Computed values

| formula | system | theory | remark | ¹⁷O QCC (C_Q) [MHz] |
|---|---|---|---|---|
| InGaZnO4 quenched into the amorphous state at 3 K ps⁻¹ | O atom (bonded to 1 In, 1 Ga and 2 Zn; 3.78 Å from the defect) at interstitial H (charge +1; as a hydroxyl; nearest metals In at 2.3 Å, Zn at 2.4 Å, Zn at 2.4 Å, Ga at 2.7 Å and In at 2.8 Å) | HSE06 on r²SCAN geometries | such values missed their lab check; a learned potential made the glass; includes a lasting rearrangement of the glass | -2.64 |